MnPdF3 (space group P4/mmm, no. 123) was studied in r2SCAN+U, where its volume equals 13.6 Å³/atom.

Within optB86b-vdW, RbAlI4 (space group P42/nmc, no. 137) is found to have an enthalpy of formation of -0.96 eV/atom.